Formula	Symmetry	System	Method	Remark	ν at 50% cumulative κ_L [THz]	Λ_ph at 50% cumulative κ_ph [nm]
3C-carborundum	-	Mo dopant on a Si site (MoSi), neutral defect with 2 unpaired electrons, concentration 1 × 10²⁰ cm⁻³, T = 300 K, RTA	r2SCAN + T-matrix and Boltzmann transport	this method missed its lab check; leaves out scattering by the defect's spin or reorientation; may not be converged in the phonon mesh	2.3	1300
zincblende gallium(III) phosphide	-	O dopant on a P site (OP), +1 charge state, 1 × 10²⁰ defects per cm³, at 300 K within the relaxation time approximation, excluding scattering by free carriers	PBEsol (partly with r2SCAN force constants) + T-matrix and Boltzmann transport	the same calculation in r2SCAN missed its lab check on dopants that give free carriers; the defect's scattering is probably a little low; rough, as an atom is too loosely held to be harmonic	2.3	91
zincblende GeSi	F-43m	germanium vacancies, ordered host, 1×10²⁰ defects per cm³ in charge state +2, at 300 K, within the RTA, excluding free-carrier scattering	r2SCAN + T-matrix and Boltzmann transport	this method missed its lab check on dopants that give free carriers; the real, disordered material conducts heat much less well; a lower structure may have been missed; this charge state may not be the stable one; rough, as an atom is too loosely held to be harmonic; sensitive to a small gap between the defect's levels	1.1	450
rocksalt magnesia	-	Cl dopant on an O site (ClO), +1 charge state, 1 × 10²⁰ defects per cm³, at 300 K within the relaxation time approximation, excluding scattering by free carriers	HSE06 (partly with r2SCAN force constants) + T-matrix and Boltzmann transport	the same calculation in r2SCAN missed its lab check on dopants that give free carriers; the defect's scattering is probably a little low	5.5	41
bixbyite In2O3	Ia-3	V on In's site, C2-symmetric In site, charge +2, no free-carrier scattering, 1e20 defects/cm³, 300 K, relaxation-time approximation	PBEsol (partly with r2SCAN force constants) + T-matrix and Boltzmann transport	the same calculation in r2SCAN missed its lab check on dopants that give free carriers; the defect's scattering is probably a little low	1.3	140
BN	F-43m	Ta on B's site, neutral, 2 unpaired electrons, 1e20 defects/cm³, 300 K, relaxation-time approximation	PBEsol (partly with r2SCAN force constants) + T-matrix and Boltzmann transport	the same calculation in r2SCAN missed its lab check; leaves out scattering by the defect's spin or reorientation; rough, as a distortion around the defect is nearly unstable; the force constants are rough	10	110
c-boron monoarsenide	-	arsenic vacancies, +1 charge state, 1 × 10²⁰ defects per cm³, at 300 K within the relaxation time approximation, excluding scattering by free carriers	r2SCAN + T-matrix and Boltzmann transport	this method missed its lab check on dopants that give free carriers; a lower structure may have been missed; this charge state may not be the stable one	1.7	710
alpha-aluminium oxide	R-3c	C dopant on an O site (CO), -2 charge state, 1 × 10²⁰ defects per cm³, at 300 K within the relaxation time approximation, excluding scattering by free carriers	PBEsol (partly with r2SCAN force constants) + T-matrix and Boltzmann transport	the same calculation in r2SCAN missed its lab check on dopants that give free carriers; the defect's scattering is probably a little low; the change in the bonds probably reaches beyond the atoms calculated	4.3	58
zinc-blende GaAs	F-43m	Gd on Ga's site, neutral, 1e20 defects/cm³, 300 K, relaxation-time approximation	PBEsol (partly with r2SCAN force constants) + T-matrix and Boltzmann transport	the same calculation in r2SCAN missed its lab check; from a small supercell, whose images affect the defect strongly	2.0	76
C	Fd-3m	Cr on C's site, neutral, 2 unpaired electrons, 1e20 defects/cm³, 300 K, relaxation-time approximation	PBEsol (partly with r2SCAN force constants) + T-matrix and Boltzmann transport	the same calculation in r2SCAN missed its lab check; leaves out scattering by the defect's spin or reorientation; from a small supercell, whose images affect the defect strongly	8.2	270
zincblende boron monophosphide	F-43m	Y dopant on a B site (YB), neutral, Y relaxed off-center, defect concentration 1 × 10²⁰ cm⁻³, 300 K, RTA	HSE06 (partly with r2SCAN force constants) + T-matrix and Boltzmann transport	the same calculation in r2SCAN missed its lab check; may not be converged in the phonon mesh; from a small supercell, whose images affect the defect strongly	4.8	100
wurtzite aluminium nitride	P6_3mc	C dopant on an Al site (CAl), 1E20 defects/cm3 of charge -1, C relaxes away from the ideal site, no phonon scattering by carriers, single-mode RTA, 300 K	PBEsol (partly with r2SCAN force constants) + T-matrix and Boltzmann transport	the same calculation in r2SCAN missed its lab check on dopants that give free carriers; the defect's scattering is probably a little low	3.3	500
zincblende aluminium phosphide	F-43m	F dopant on a P site (FP), within the RTA at T = 300 K, neutral vacancy-interstitial-type complex with fluorine off-center, concentration 1x10^20 cm^-3	PBEsol (partly with r2SCAN force constants) + T-matrix and Boltzmann transport	the same calculation in r2SCAN missed its lab check	1.7	300
c-elemental silicon	-	substitutional Ti atom (TiSi), 1e20 neutral defects per cm³ at 300 K, in the relaxation time approximation	r2SCAN + T-matrix and Boltzmann transport	this method missed its lab check	1.5	1400
zincblende indium(III) arsenide	F-43m	Si dopant on an As site (SiAs), -1 charge state, 1 × 10²⁰ defects per cm³, at 300 K within the relaxation time approximation, excluding scattering by free carriers	HSE06 (partly with r2SCAN force constants) + T-matrix and Boltzmann transport	the same calculation in r2SCAN missed its lab check on dopants that give free carriers; the defect's scattering is probably a little low	1.1	450